Computed values

Formula & Space group & Case & Functional & Remark & Result \\
\hline
product complex of the gas-phase ligand exchange BCl3 + Al(N(CH3)2)3 → BCl2N(CH3)2 + Al(N(CH3)2)2Cl & - & in the singlet electronic state & ωB97X-D3(BJ) & - & Al-Cl distance (bond that the reaction forms) 2.13 Å; Al-Cl Mayer bond order (bond that the reaction forms) 1.17 \\
CeO$_{2}$ (ceria) & #225 & fluorite phase, (111)[11$\bar{2}$] shear deformation with the remaining strain components free to relax & r²SCAN & past the first instability in r2SCAN & true shear stress (at 21% shear strain) 14.3 GPa; true shear stress (at 24.5% shear strain) 15.8 GPa; true shear stress (at 28% shear strain) 16.5 GPa; true shear stress (at 31.5% shear strain) 16.2 GPa; true shear stress (at 35% shear strain) 13.4 GPa \\
cubic platinum dialuminide & Fm-3m & Cl incorporated on the Pt sublattice & RPBE + defect scattering theory & not checked against measurements & residual resistivity in the dilute limit 14.2 μΩ cm per at.% \\
gas-phase reaction SeMe(SMe) → SeMe + SMe & - & - & ωB97M(2)//PBE0-D3(BJ) & not checked against measurements & bond dissociation enthalpy at 298 K 235.9 kJ/mol \\